We ran r2SCAN ΔSCF on r2SCAN+rVV10 geometries on a surface Cu atom (bonded to 8 Cu, and to 2 C of the adsorbate; 0.1 Å above the adsorbate-free surface's top heavy atom; one of 2 alike) beside intact adsorbed pyridine on bare Cu(100) (coverage 0.99 per nm²) (remark: its lab check passed, but had no case like this) and found that its core-level Cu 2p3/2 binding energy (from the Fermi level, calibrated to one measured line) is 932.85 eV, its core-level Cu 2p3/2 binding-energy shift (relative to the substrate's own line) is 0.05 eV, its initial-state part of the Cu 2p3/2 shift (relative to the substrate's own line) is -0.06 eV and its final-state (screening) part of the Cu 2p3/2 shift (relative to the substrate's own line) is 0.11 eV.